crystal; symmetry; functional; volume per atom [A^3/atom]
hexagonal Mg2WB6; P6/mmm; DFT (r2SCAN); 8.9
tetragonal Ba2Au4Ge3Bi; P-4m2; DFT (r2SCAN); 24.3
monoclinic La6Sb2As3Te; C2/m; r²SCAN+rVV10; 31.8
MgPuBr6; P-31m; r²SCAN+rVV10; 32.6